Computed values

crystal  space group  case  functional  remark  result  experimental value
AlAs  No. 216  one-dimensional strain normal to (110), laterally clamped  HSE06 on r2SCAN geometries  on a coarse k-mesh that may miss the band edges  band gap (at r2SCAN's highest stress) 0.67 eV  -
SrO  No. 225  cleavage along the (100) plane, both surfaces Sr–O terminated, initial interplanar distance 2.58 Å at the cleavage plane  r2SCAN meta-GGA  on a k-mesh that may miss the band edges  computed band gap (at a rigid opening of 0.15 Å) 3.78 eV; computed band gap (at a rigid opening of 0.3 Å) 3.73 eV; computed band gap (at a rigid opening of 0.45 Å) 3.69 eV; computed band gap (at a rigid opening of 0.6 Å) 3.66 eV; computed band gap (at a rigid opening of 0.8 Å) 3.63 eV; computed band gap (at a rigid opening of 1.05 Å) 3.57 eV  -
TiO2  No. 141  anatase, shear system (001)[010], all other stress components zero  HSE06 on r2SCAN geometries  past the first instability in r2SCAN; on a coarse k-mesh that may miss the band edges  band gap (at r2SCAN's highest stress) 4.25 eV  -
BaF2  No. 225  C1 (fluorite) structure, fully relaxed tensile deformation in the [110] direction  HSE06 on r2SCAN geometries  past the first instability in r2SCAN; on a coarse k-mesh that may miss the band edges  band gap (at r2SCAN's highest stress) 7.79 eV  -
SiC  P63mc  wurtzite structure, in tension along [0001], other stresses relaxed  HSE06 on r2SCAN geometries  on a coarse k-mesh that may miss the band edges  band gap (at r2SCAN's highest stress) 3.18 eV  -
PdSi  No. 62  unsupported nanowire of diameter 0.57 nm with its axis along [010], made, 6 atoms per unit cell, composition Pd3Si3  PBEsol on rescaled r2SCAN geometries  -  computed band gap 0.05 eV  undoped PdSi (B31, Pnma): band gap = 0 eV (a metal, no gap)
BAs  F-43m  cleavage on the (111) plane, cut between atomic planes 2.07 Å apart, with B outermost on one side and As on the other  r2SCAN meta-GGA  on a k-mesh that may miss the band edges  computed band gap (at a rigid opening of 0.15 Å) 1.37 eV; computed band gap (at a rigid opening of 0.3 Å) 1.34 eV; computed band gap (at a rigid opening of 0.45 Å) 1.28 eV; computed band gap (at a rigid opening of 0.54 Å) 1.24 eV; computed band gap (at a rigid opening of 0.6 Å) 1.18 eV; computed band gap (at a rigid opening of 0.8 Å) 0.95 eV  -